r²SCAN predicts that the recoil ejection of GaF from the surface of GaN(10-10) with every top-layer Ga capped by one F and every top-layer N capped by one H (whole GaF group kicked along the outward surface normal, 3 Ga–N bonds to the surface, group's Ga atom 1.60 Å below the topmost atom, 0.99 nm² cell, 0 K) has a mean length of its Ga-N bonds to the surface (before the kick) of 1.94 Å, a Ga-F bond length within the group (before the kick) of 1.78 Å, a total Bader charge of the group (before the kick) of 1.00 e, a Bader charge of the kicked Ga (before the kick) of 1.74 e and a mean Bader charge of the N bonded to it (before the kick) of -1.58 e.